DFT results

compound; system; functional; remark; hole barrier height from the Fermi level to the oxide VBM [eV]
a stack of amorphous Al2O3 between W(110) electrodes with 6.2 more O per nm²; interface 1; LAK; "one small model of the interface; the same calculation in HSE06 failed its lab check on electron barriers"; 3.38
a-ZrO2 sandwiched between two Pt(111) electrodes; interface (2); DFT (r2SCAN); "one small model of the interface; the same calculation in HSE06 failed its lab check on electron barriers"; 1.40